Q: What does HSE06 on r2SCAN geometries give for a Ga atom (bonded to 4 O at 1.85 to 1.93 Å) in amorphous InGaZnO4 of low density (5.24 g/cm³) (defect-free, quenched sample 2) (remark: such values missed their lab check; a learned potential made the glass)?
A: The ⁷¹Ga quadrupole coupling C_Q (eQV_zz/h) is -19.0 MHz.

Task: estimate the PBEsol ΔSCF on r2SCAN+rVV10 geometries result for an F atom (in C2H5F4W; bonded to W; accepting an H bond from O; one of 3 alike) of the adsorbed product of the step O-WF5* + BEt3 → O-WEtF4* + BEt2F (earlier: WF6 binds at O-H and loses F as HF) on α-cristobalite SiO2(101) with 4.9 single silanols per nm² (coverage 0.61 per nm²) (remark: not checked against measurements; the product may have lower forms).
Answer: F 1s BE shift (reference: F attached to W in WF$_{6}$ vapor) -2.04 eV

Q: What does PBEsol give for tetragonal (P42/nmc) HfO2 (clamped to the polar phase's (011) plane at +2% biaxial strain, in its own lowest orientation) (remark: not checked against measurements; the tetragonal cell is distorted, and is tetragonal only on average)?
A: The short lattice constant of the pseudocubic cell is 5.031 Å, the b$_{pc}$ (a$_{pc}$ ≤ b$_{pc}$ ≤ c$_{pc}$) is 5.031 Å and the longest pseudocubic lattice parameter is 5.333 Å.